Simulation summary

compound; case; functional; remark; total electron impact ionisation cross-section at 8 eV [Å²]; total electron impact ionisation cross-section at 10 eV [Å²]; total electron impact ionisation cross-section at 12 eV [Å²]; total electron impact ionisation cross-section at 15 eV [Å²]; total electron impact ionisation cross-section at 20 eV [Å²]; total electron impact ionisation cross-section at 30 eV [Å²]
gaseous RhCp(CO)(PH3); name: carbonyl(cyclopentadienyl)(phosphine)rhodium; binary-encounter-Bethe (BEB) theory on G0W0 levels//ωB97X-D3(BJ); not checked against measurements; 0.291; 1.40; 3.02; 5.96; 11.7; 19.9
gaseous SiH(OEt)2; name: diethoxohydridosilicon; binary-encounter-Bethe (BEB) theory on G0W0 levels//ωB97X-D3(BJ); not checked against measurements; 0.0160; 0.275; 0.675; 2.29; 6.27; 12.3
gaseous Mo(CO)4(OH2); name: aquatetracarbonylmolybdenum; binary-encounter-Bethe (BEB) theory on G0W0 levels//ωB97X-D3(BJ); not checked against measurements; 0.187; 1.34; 2.40; 3.93; 8.06; 14.4
gaseous Sr(O2CH); name: (formato)strontium; binary-encounter-Bethe (BEB) theory on G0W0 levels//ωB97X-D3(BJ); not checked against measurements; 1.80; 2.77; 3.56; 4.72; 6.36; 8.31
gaseous AlH(OiPr); name: hydrido(isopropoxo)aluminium; binary-encounter-Bethe (BEB) theory on G0W0 levels//ωB97X-D3(BJ); not checked against measurements; 0.0112; 0.359; 0.873; 2.41; 5.67; 10.2
gaseous Hf(OMe)3; name: trimethoxohafnium; binary-encounter-Bethe (BEB) theory on G0W0 levels//ωB97X-D3(BJ); not checked against measurements; 0.472; 0.936; 1.97; 3.86; 8.02; 13.8
gaseous RhCp(cod); name: (1,5-cyclooctadiene)(cyclopentadienyl)rhodium; binary-encounter-Bethe (BEB) theory on G0W0 levels//ωB97X-D3(BJ); not checked against measurements; 0.279; 1.81; 4.23; 9.25; 18.3; 31.0
gaseous TiCp2Cl; name: chlorobis(cyclopentadienyl)titanium; binary-encounter-Bethe (BEB) theory on G0W0 levels//ωB97X-D3(BJ); not checked against measurements; 0.0598; 0.763; 2.66; 6.40; 13.2; 22.8
gaseous Ru(acac); name: (acetylacetonato)ruthenium; binary-encounter-Bethe (BEB) theory on G0W0 levels//ωB97X-D3(BJ); "not checked against measurements; a ground state's spin is unsure"; 0.680; 2.18; 3.81; 6.52; 11.6; 18.5
gaseous Sb(NH2); name: amidoantimony; binary-encounter-Bethe (BEB) theory on G0W0 levels//ωB97X-D3(BJ); "not checked against measurements; a ground state's spin is unsure"; 0.0691; 0.707; 1.55; 2.86; 4.67; 6.83
gaseous RuMe2; name: dimethylruthenium; binary-encounter-Bethe (BEB) theory on G0W0 levels//ωB97X-D3(BJ); not checked against measurements; 0.0964; 0.894; 2.10; 4.14; 7.45; 11.6
gaseous RhCp(NMe3); name: (cyclopentadienyl)(trimethylamine)rhodium; binary-encounter-Bethe (BEB) theory on G0W0 levels//ωB97X-D3(BJ); not checked against measurements; 1.17; 3.16; 5.24; 9.03; 15.9; 25.5
gaseous Co(EtCp)2; name: bis(ethylcyclopentadienyl)cobalt; binary-encounter-Bethe (BEB) theory on G0W0 levels//ωB97X-D3(BJ); not checked against measurements; 0.346; 1.58; 3.12; 7.32; 15.7; 28.1
gaseous CoCp(vtms); name: (cyclopentadienyl)(vinyltrimethylsilane)cobalt; binary-encounter-Bethe (BEB) theory on Hartree-Fock orbitals with an ωB97M-V threshold; not checked against measurements; 0.0518; 0.756; 1.93; 4.47; 10.5; 19.6
gaseous Ir(CNMe); name: (methyl isocyanide)iridium; binary-encounter-Bethe (BEB) theory on G0W0 levels//ωB97X-D3(BJ); not checked against measurements; 0.228; 1.74; 3.25; 5.39; 8.64; 12.8
gaseous Cu(NMe2)2; name: bis(dimethylamido)copper; binary-encounter-Bethe (BEB) theory on G0W0 levels//ωB97X-D3(BJ); not checked against measurements; 0.168; 0.775; 1.70; 3.65; 8.11; 14.6
gaseous Cr(CO)5(OH2); name: aquapentacarbonylchromium; binary-encounter-Bethe (BEB) theory on Hartree-Fock orbitals with an ωB97M-V threshold; "not checked against measurements; its ionization threshold is unsure"; 0.138; 0.762; 1.39; 2.18; 4.58; 10.4
gaseous Mo(NtBu)2; name: bis(tert-butylimido)molybdenum; binary-encounter-Bethe (BEB) theory on G0W0 levels//ωB97X-D3(BJ); "not checked against measurements; a ground state's spin is unsure"; 0.293; 1.22; 2.76; 6.69; 14.6; 25.4
gaseous RhCp(C2Me2); name: (2-butyne)(cyclopentadienyl)rhodium; binary-encounter-Bethe (BEB) theory on G0W0 levels//ωB97X-D3(BJ); not checked against measurements; 0.0542; 1.53; 3.52; 6.92; 13.5; 22.5
gaseous GaMe(AsH3); name: (arsine)(methyl)gallium; binary-encounter-Bethe (BEB) theory on G0W0 levels//ωB97X-D3(BJ); not checked against measurements; 0.152; 0.758; 1.58; 3.35; 6.43; 10.2
gaseous BMe2(NMe3); name: dimethyl(trimethylamine)boron; binary-encounter-Bethe (BEB) theory on G0W0 levels//ωB97X-D3(BJ); not checked against measurements; 1.02; 1.57; 2.30; 4.29; 8.88; 15.5
gaseous InMe(nPr); name: methyl(propyl)indium; binary-encounter-Bethe (BEB) theory on G0W0 levels//ωB97X-D3(BJ); not checked against measurements; 0.243; 0.843; 1.53; 3.53; 7.36; 12.7